Calculated properties

HSEsol run on lithium indium disulfide (Pmn2₁) finished: calculated bandgap energy = 2.12 eV; vs observed: LiInS2 (Pna21): band gap 3.54 eV (single crystal)